| formula | space group | system | theory | remark | result |
|---|---|---|---|---|---|
| amorphous In-Ga-Zn oxide (In:Ga:Zn = 3:1:1) | - | In atom (bonded to 6 O; 3.64 Å from the defect) at an O vacancy (charge +2; the missing O was bonded to 3 In and 1 Zn; nearest metals In at 2.5 Å, In at 2.6 Å, Zn at 2.7 Å, In at 2.9 Å and In at 3.4 Å) | LAK on r²SCAN geometries | such values missed their lab check, which had only other elements; a learned potential made the glass | C_Q(¹¹⁵In) -264 MHz |
| Ir | Fm-3m, no. 225 | (111) cleavage with Cr replacing Ir atoms at the fracture plane, 1 Cr per 4 primitive in-plane unit cells (planar density 3.91 × 10¹⁴ cm⁻²), electrically neutral cell, fracture plane between layers initially 2.22 Å apart | RPBE on rescaled r²SCAN geometries | not checked against measurements | change in rigid work of separation per Cr atom relative to the pure crystal 0.45 eV; rigid-block cohesive strength estimated at the separation of maximum traction in r2SCAN 37.7 GPa; relative change in maximum cleavage stress with respect to the pristine crystal, estimated at the separation where the r²SCAN traction peaks 1.2 % |